First-principles data

Co3PdNi2 in Amm2 / PET-OMat-S (machine-learned potential) / K<sub>0</sub> 171 GPa